First-principles data

A 2D form of LaTe$_3$ was studied in PBE, where its density of states within about 0.4 eV of the Fermi level equals 0.275 states/eV per atom. Ga$_\text{Si}$ in CsCl-type RuSi (#221) (1/16 substitution) was studied in LDA, where its density of states within about 0.4 eV of the Fermi level equals 0.163 states/eV per atom.